First-principles data

Task: estimate the PBEsol result for a substitutional titanium impurity at the calcium site (Ti_{Ca}) (4-fold site) in triclinic Ca₅Pd₂ (No. 2) (1 in 20).
Answer: density of states within about 0.4 eV of the Fermi level 0.745 states/eV per atom

Task: estimate the HSE06 result for the (100) tetragonal LaAuN surface (No. 129) (5.5 Å film).
Answer: calculated band gap 0.00 eV

Task: estimate the HSE12s result for tetragonal MgZrNi₂Bi₂ (No. 122).
Answer: calculated band gap 0.15 eV

Q: What does HISS give for a substitutional thallium impurity at the indium site (Tl_{In}) (site 2 of 2) in tetragonal ordered Y₃In₀.₇₅Al₀.₂₅ (No. 123) (1 in 6)?
A: The density of states within about 0.4 eV of the Fermi level is 1.110 states/eV per atom.

Q: What does r²SCAN give for tetragonal NbPt₈ (No. 139)?
A: The density of states within about 0.4 eV of the Fermi level is 0.781 states/eV per atom.

Task: estimate the PBEsol result for a substitutional arsenic impurity at the selenium site (As_{Se}) (site 2 of 2) in orthorhombic ordered Mg₀.₅Zn₀.₅Se (No. 26) (1 in 16).
Answer: substitution energy 2.51 eV

Task: estimate the r2SCAN+SOC result for a neutral zinc-on-gold antisite (Zn_{Au}) (14-fold site) in tetragonal Mg₃Sc₂Au₂Zn (No. 115) (32-atom cell, from the pure elements) (remark: doubtful: it includes the strain energy of another functional's geometry).
Answer: defect formation energy 1.14 eV

Task: estimate the r²SCAN result for Nb6MoRu (I4/mmm).
Answer: lattice constant a 4.567 Å and lattice constant c 13.09 Å

Q: What does DD-RSH-CAM give for a substitutional niobium impurity at the hafnium site (Nb_{Hf}) in monoclinic K₂PbHfSe₄ (No. 10) (1 in 4)?
A: The calculated widest gap near the Fermi level is 1.538 eV, the calculated gap between filled and empty levels is 1.538 eV, the net spin moment of the cell is 1 μB and the largest spin moment on one atom is 0.877 μB.

Q: What does r²SCAN give for a neutral Zn vacancy in YPd2Zn4 (P42/mnm) (28-atom cell)?
A: The density of states within about 0.4 eV of the Fermi level is 0.384 states/eV per atom.

Task: estimate the PBEsol result for the (100) surface of Ti3Ga (Pmmn) (6.9 Å film).
Answer: surface energy 2.08 J/m2

Q: What does PBEsol give for the (010) monoclinic FeCo₃Pt surface (No. 11) (5.4 Å film)?
A: The work function is 4.92 eV.